First-principles data

Q: What does DFT-PBEsol give for CaYTiPt₂ in I4̄m2?
A: The mean density of states in a window of roughly ±0.2 eV centred on E_F is 0.816 states/eV per atom, the shear modulus (VRH average) is 23.49 GPa, the polycrystalline Young's modulus (Hill) is 65.27 GPa, the elastic constant C11 is 121.5 GPa, the elastic constant C12 is 83.57 GPa and the elastic constant C13 is 84.67 GPa.

Q: What does DFT-HSE06 give for TiAl5 in C2/m?
A: The mean density of states in a window of roughly ±0.2 eV centred on E_F is 0.472 states/eV per atom.

Q: What does DFT-r2SCAN give for Ru7Pt in P-6m2?
A: The mean density of states in a window of roughly ±0.2 eV centred on E_F is 0.830 states/eV per atom.

Q: What does LDA (VWN) give for TiNbGaC in P3̄m1?
A: The mean density of states in a window of roughly ±0.2 eV centred on E_F is 0.336 states/eV per atom.

Task: estimate the r2SCAN+SOC result for CaZnIn in I4/mmm.
Answer: mean density of states in a window of roughly ±0.2 eV centred on E_F 0.421 states/eV per atom

Task: estimate the r2SCAN-L result for PtPd2Al in P4/mmm.
Answer: mean density of states in a window of roughly ±0.2 eV centred on E_F 0.804 states/eV per atom and mean Fermi velocity ⟨v_F⟩ 3.613 10⁵ m/s

Q: What does DFT (LDA) give for 1T-SiTe2 in P-3m1 (+2% uniaxial strain along [11-20])?
A: The mean density of states in a window of roughly ±0.2 eV centred on E_F is 0.464 states/eV per atom, the mean Fermi velocity ⟨v_F⟩ is 5.576 10⁵ m/s, the energy difference ΔE with respect to the unstrained lattice is 1.225 meV per atom and the uniaxial stress (tension positive) is 0.688 GPa.

Task: estimate the WC result for YZnGa₅ in P4/mmm.
Answer: mean density of states in a window of roughly ±0.2 eV centred on E_F 0.307 states/eV per atom